With DFT (r2SCAN), we obtain for a Zn atom (bonded to 4 O; 3.17 Å from the defect) at an O vacancy (charge +2; the missing O was bonded to 1 In and 3 Zn; nearest metals In at 2.1 Å, Zn at 2.3 Å, Zn at 2.7 Å, Zn at 3.1 Å and Zn at 3.2 Å) in amorphous In-Zn-O with In:Zn = 1:3 (remark: such values missed their lab check; a learned potential made the glass) a ⁶⁷Zn NMR quadrupolar coupling parameter C_Q of -29.8 MHz and an electric-field-gradient (EFG) asymmetry η of 0.39.
Calculations on PH2 adsorbed on the (110) facet of Mo3Si with Si as the terminating layer with RPBE//rev-vdW-DF2 (remark: the same calculation in rev-vdW-DF2 missed its lab check) yield a formation energy relative to PH3(g) and H2(g) of -0.61 eV.
With DFT (r2SCAN), we obtain for an O atom (bonded to 3 In and 1 Ga; 3.56 Å from the defect) at an O vacancy holding one H (charge -1; as H on metal; the missing O was bonded to 1 In, 1 Ga and 1 Zn; nearest metals In at 1.5 Å, Ga at 1.6 Å, Ga at 2.6 Å, Ga at 3.5 Å and Ga at 3.6 Å) in a-InGaZnO4 (remark: not checked against measurements; a learned potential made the glass; the structure isn't a minimum in HSE06; metals trap two of the electrons, and in HSE06 such forms are almost never as stable as charge +1; without the cell's charged background, about 0.2 eV higher per unit of positive charge; with the core hole its sign may differ) an initial-state O 1s core-level shift (CLS) from the mean O binding energy in the defect-free film of 0.22 eV and a ΔE_B(O 1s, initial state) with respect to the same site in the defect-free cell of 0.02 eV.
Calculations on a shorted capacitor of tetragonal (P4mm) KNbO3 (001) between Ru-ended RuAl(001) electrodes (17 cation planes thick, ending in KO, CsCl-type RuAl strained to fit the film, abrupt single-domain model) with spin-polarized r2SCAN+rVV10 on geometries relaxed without spin (remark: the same calculation in HSE06 missed its lab check; the electrode is strained by up to 5.8%; sensitive to the k-mesh; carriers spilled into the film in r2SCAN+rVV10, so barriers and fields reflect a pinned band edge, not the interface) yield a Φ_n (P pointing away from the interface) of 0.09 eV, an n-type Schottky barrier with polarisation pointing towards the interface of -0.33 eV, a hole barrier Φ_h at the interface with negative bound polarization charge of 1.89 eV and a p-type SBH (polarization into the interface) of 2.31 eV.
Calculations on a Ga atom (bonded to 4 O; 2.20 Å from the defect) at an O vacancy holding one H (charge +1; as H on metal; the missing O was bonded to 3 In and 1 Ga; nearest metals In at 1.9 Å, In at 2.5 Å, In at 2.6 Å, Ga at 2.7 Å and Zn at 3.0 Å) in amorphous indium gallium zinc oxide with an atomic ratio of In:Ga:Zn = 1:2:1 with DFT (r2SCAN) (remark: not checked against measurements; a learned potential made the glass; includes a lasting rearrangement of the glass; without the cell's charged background, about 0.2 eV higher per unit of positive charge; with the core hole its sign may differ) yield an initial-state Ga 1s core-level shift (CLS) from the mean Ga binding energy in the defect-free film of 0.25 eV and a ΔE_B(Ga 1s, initial state) with respect to the same site in the defect-free cell of 0.03 eV.
Calculations on the gas-phase reaction Ru(C2H5)Cp(CO)2 + B(OH)(OSiH3)2 → Ru(OB(OSiH3)2)Cp(CO)2 + C2H6 (second reactant: a molecular model of boron's hydroxyl; surface modeled: silica) with PBE0-D3(BJ)//ωB97X-D3(BJ) (remark: not checked against measurements) yield a H(products) − H(reactants) at 298 K of -12.2 kJ mol⁻¹.
With r2SCAN+rVV10 with PBEsol's Born charges and ε∞, we obtain for rutile TiO2 with 1 Er for Ti and 1 Ta for Ti in 8 formula units (lowest arrangement found, stress-free, space group Cm, the ideal rutile cell's axes a ≤ b, single domain at 0 K and fixed strain) (remark: this method missed its lab check; the cell is polar, so this may be a frozen ferroelectric's response; undoped rutile TiO2 comes out much too soft) a dielectric constant along b between fields of ±1 MV/cm of 135, an induced polarization ΔP_b at 1 MV/cm (E ∥ b, polarity with the weaker response) of 11.43 μC/cm2, an energy-storage density W at E = 1 MV/cm (E ∥ b, stiffer polarity) of 4.81 J/cm³, a ΔP_b from 0 to 1 MV/cm (E ∥ b, softer sense) of 12.27 μC/cm2 and a W_st (1 MV/cm, E ∥ b, softer sense) of 5.71 J/cm³.
Calculations on cyclo[C(C(C)2)CHCHC(CH2)CHCH](ads) on Ru(0001) with r2SCAN+rVV10//rev-vdW-DF2 (remark: the same calculation in rev-vdW-DF2 missed its lab check) yield a formation energy relative to CH4(g) and H2(g) of 10.13 eV.